[vdW-DF3-opt2] MgSc3In2, (110) film, about 8 Å thick, with Al for the outermost In: mean density of states in a window of roughly ±0.2 eV centred on EF = 1.309 states/eV per atom